## monoclinic CuInTe2 (Pm)
r²SCAN+D3(BJ) results
heat of formation: -0.19 eV atom⁻¹
experiment: CuInTe2 (I-42d): formation enthalpy = -107.1 kJ/mol, or -0.2775 eV/atom

## trigonal Nb2Sn3Te10 (P-3m1)
r²SCAN+rVV10 results
heat of formation: -0.24 eV atom⁻¹

## RuRhNi2Cu8 (I4/mmm)
PBEsol results
heat of formation: 0.11 eV atom⁻¹

## rhombohedral AuPd4Sb (R-3m)
HSE06 results
heat of formation: -0.21 eV atom⁻¹

## monoclinic Hf3VN (C2/m)
mBEEF results
remark: doubtful: it includes the strain energy of another functional's geometry
heat of formation: -0.64 eV atom⁻¹

## tetragonal Ta2Co2AlAs (I-42d)
SevenNet-0 (machine-learned potential) results
heat of formation: -0.38 eV atom⁻¹

## hexagonal ZrNi2Sn (P63/mmc)
LDA results
remark: doubtful: it includes the strain energy of another functional's geometry
heat of formation: -0.59 eV atom⁻¹

## hexagonal AuCoS2 (P63/mmc)
r2SCAN results
heat of formation: -0.46 eV atom⁻¹